RuP3 (space group P-1, triclinic), oxygen on the phosphorus site, 2i site, fractional coordinates 0.18, 0.05, 0.94, growth regime where this defect forms most readily by r2SCAN with HSE06 band edges (remark: further charges may be stable) => defect formation enthalpy with the Fermi energy at midgap 1.95 eV
Ce2N2Se (space group P-3m1, trigonal), neutral nitrogen vacancy, N-rich by DFT (r2SCAN) => E_form 1.5 eV
beta-GeSe2 (space group P21/c, monoclinic), aluminum on the germanium site, 4e site, x = 0.33, y = 0.69, z = 0.23, in the growth limit that most favours the defect by r2SCAN+rVV10 with HSE06 band edges => defect formation enthalpy with the Fermi energy at midgap 0.21 eV
Ba4Ti3O10 (space group Fmm2, orthorhombic), lanthanum on the barium site, Wyckoff position 8c at (0, 0.07, 0) by r2SCAN with HSE06 band edges (remark: further charges may be stable) => unpaired electron count at charge +1 0.00, unpaired electron count at charge 0 1